At the PBEsol level, H at the Σ19 symmetric tilt grain boundary of bcc Mo with boundary plane (116) and tilt axis [1-10] (one impurity atom per 0.61 nm²) (remark: the same calculation in r2SCAN missed its lab check) shows a segregation energy at the most stable site, relative to an interstitial site in bulk Mo (negative = favorable segregation) of -0.94 eV.